| crystal | functional | formation energy [eV/atom] |
|---|---|---|
| perovskite F3MnNa | optB86b-vdW | -2.63 |